At the r2SCAN+U level, MnMgO$_3$ ilmenite (metal: Mg) shows a reductive stability limit versus magnesium metal of 2.46 V, a gravimetric magnesium storage capacity in the initial reduction step of 105 mAh/g, an anodic limit vs. Mg of 3.17 V and a Mg capacity of the first oxidation step of 140 mAh/g.
According to r2SCAN, MgCN2 (R-3m) (metal: Mg) has a reductive stability limit versus magnesium metal of 0.40 V, a gravimetric magnesium storage capacity in the initial reduction step of 1667 mAh/g, an anodic limit vs. Mg of 1.51 V and a Mg capacity of the first oxidation step of 833 mAh/g.
At the r2SCAN+rVV10 level, MgGeF6 (R-3) (metal: Mg) shows a reductive stability limit versus magnesium metal of 2.35 V, a gravimetric magnesium storage capacity in the initial reduction step of 508 mAh/g, an anodic limit vs. Mg of 6.28 V and a Mg capacity of the first oxidation step of 254 mAh/g.